Simulation summary

| formula | space group | system | method | remark | CBM effective mass [mₑ] | observed |
|---|---|---|---|---|---|---|
| orthorhombic BaCaHf₂O₆ | Amm2 | - | DFT-r2SCAN | - | 0.69 | - |
| triclinic C₆H₁₂Se₂ | P1̄ | - | r2SCAN+D3(BJ)-ATM | - | 2.64 | - |
| tetragonal ZnGaAlS₄ | I4̄ | biaxially strained by +1.2% in the (001) plane | DFT-r2SCAN | - | 0.27 | - |
| Y2GaAlN4 | C2/m | +1% uniaxial strain along [010] | DFT-r2SCAN | doubtful | 0.39 | - |
| monoclinic AsS₃F | Pc | with the lattice vectors of PS₃F | SOGGA11 | - | 1.33 | - |
| AlPO4 | P6422 | +1% biaxial strain in the (0001) plane | DFT-PBEsol | - | 0.54 | - |
| keatite (SiO₂) | P4₃2₁2 | -0.75% uniaxial strain parallel to [001] | DFT-PBEsol | - | 0.53 | SiO2 (amorphous): electron mass 0.5 m_e (film, tunnelling effective mass, thermally grown thin oxide, Fowler-Nordheim tunnelling) |
| monoclinic Mg₂CdZnS₄ | Cm | pressure: 3 GPa | DFT-PBEsol | - | 0.19 | - |
| orthorhombic Tl₂PdF₃Br | Amm2 | - | MS0 | - | 0.88 | - |
| trigonal RbZnInCl₆ | P312 | - | DFT-PBEsol | - | 0.65 | - |
| tetragonal AuGaSnSe₄ | I4̄ | - | DFT-HSE06 | - | 0.15 | - |
| trigonal KNaPH | P3m1 | -1.5% uniaxial strain parallel to [112̄0] | DFT-HSE06 | - | 0.29 | - |